DFT results

| formula | system | functional | remark | result |
|---|---|---|---|---|
| bare Pt(111) | inhibitor layer of aniline (bound by aniline → aniline*), 1.67 nm² cell | rev-vdW-DF2//r²SCAN+rVV10 | r2SCAN+rVV10 missed its lab check on layers' densities and losses | saturation coverage (until sites run out or further molecules gain over 1.0 eV less than the first) 1.8 molecules per nm² |
| Me-amd-covered Ru(0001) | 1.02 nm² cell, Me-amd: N,N'-dimethylacetamidinate | RPBE//rev-vdW-DF2 | not checked against measurements; a forced packing, past saturation | mean formation energy per adsorbate (4.9 per nm², against CH4(g), NH3(g) and H2(g)) 7.08 eV; mean formation energy per adsorbate (5.9 per nm², against CH4(g), NH3(g) and H2(g)) 8.13 eV |
| CH2C* → CHC* + H* on Si-terminated TiSi(210) (b < c < a) | - | r²SCAN+rVV10//rev-vdW-DF2 | the same calculation in rev-vdW-DF2 missed its lab check | activation barrier from the adsorbed reactant 1.06 eV |
| cyclo[CCH2CH2CHCCH2CH2CH](ads) + O(ads) → cyclo[CCH2CH2CHCCHCH2CH](ads) + OH(ads) on Ir(111) | - | harmonic transition-state theory on RPBE//rev-vdW-DF2 | - | log10 of the forward rate constant in s⁻¹ (200 °C, per site at unit coverages) 1.1; log10 of the forward rate constant in s⁻¹ (300 °C, per site at unit coverages) 3.2; log10 of the forward rate constant in s⁻¹ (400 °C, per site at unit coverages) 4.7; log10 of the backward rate constant in s⁻¹ (300 °C, per site at unit coverages) 2.2 |
| isolated neutral Rh–Xe atom pair | lowest electronic state found, relative to the separate atoms | scalar-relativistic PBE0 | not checked against measurements | interaction energy (0.8 Å apart) 675.1 eV; interaction energy (0.9 Å apart) 429.6 eV; interaction energy (1 Å apart) 276.3 eV; interaction energy (1.1 Å apart) 176.9 eV; interaction energy (1.2 Å apart) 113.8 eV; interaction energy (1.3 Å apart) 73.95 eV |
| α-quartz SiO2 | C atom occupying an O lattice site (CO), charge -1, spin 1/2, about C1 symmetry, nucleus: Si with 3 O at 1.64 to 1.65 Å and 1 C at 1.74 Å, 1.74 Å from the atom with the most spin | PBEsol on HSE06 geometries | the isotropic part lacks core polarization | isotropic ²⁹Si hyperfine coupling a 43.9 MHz; axial ²⁹Si hyperfine coupling b (A∥ = a + 2b) -3.73 MHz |
| polar orthorhombic (Pca21) Hf0.5Zr0.5O2 with Gd on 6.25% of the cation sites and compensating vacancies on 1.56% of the O sites | clamped to the polar phase's (111) plane at +3% biaxial strain, in its own lowest orientation, one quasi-random Hf15Zr15Gd2O63 cell | r²SCAN+rVV10 | - | effective coordination number of O 3.3; mean bond length of O 2.151 Å |
| isolated slab with 8 metal-atom layers built from bulk P21/c ZrO2 in the (-101) orientation | with 2 H2O taken up on each face per 35 Å² cell | one-shot HSE06 on r²SCAN+rVV10 orbitals and geometries | not checked against measurements | energy relative to the bulk monoclinic (P21/c) phase and free H2O at 0 K 35.7 meV per cation |